Calculated properties

[PBE] SbBO₃ (P2₁/m): mean electron effective mass = 0.85 electron masses
[r2SCAN] InGaAlAs₃ (Cm), +1% strain applied along the [001] axis: mean electron effective mass = 0.07 electron masses
[r2SCAN+D3(BJ)] wurtzite CuCl (P63mc): mean electron effective mass = 0.27 electron masses [measured: CuCl (F-43m): electron mass = 0.43 m_e]
[r2SCAN+rVV10] ordered InP₀.₅As₀.₅ (P3m1): mean electron effective mass = 0.04 electron masses
[GFN1-xTB (tight binding)] TiO₂ (Fd3̄m), ε_biax = -2.25% in the (110) plane: mean electron effective mass = 1.71 electron masses [measured: unstrained TiO2 (anatase, I41/amd): electron mass = 1 m_e (single crystal)]
[PBEsol] ScLuAl₂O₆ (Pmma), at 2 gigapascals: mean electron effective mass = 1.42 electron masses
[RPBE] Ba₂ZrPbO₆ (P4/mmm): mean electron effective mass = 0.25 electron masses
[PBEsol] CaSO4 (Cmcm): mean electron effective mass = 0.62 electron masses